DFT results

| Compound | System | Method | Remark | Core-level Hf 4f7/2 binding energy (from the vacuum level of the adsorbate-free surface, calibrated to one measured line) [eV] |
|---|---|---|---|---|
| amorphous HfO2 with 6.7 OH per nm² | surface Hf atom (bonded to 6 O, and to S of the adsorbate; 3.3 Å below the adsorbate-free surface's top heavy atom) beside intact adsorbed H2S, coverage 0.84 per nm² | HSE06 ΔSCF on r2SCAN+rVV10 geometries | its lab check passed, but had no case like this; one small patch, and a learned potential made the glass; its calibration, in a metal, may not carry over; less sure for a transition metal in a compound | 20.76 |